Computed values

formula; space group; functional; calculated bandgap energy [eV]
BaSr2Be4Si4B4O21; #31; HSE; 7.97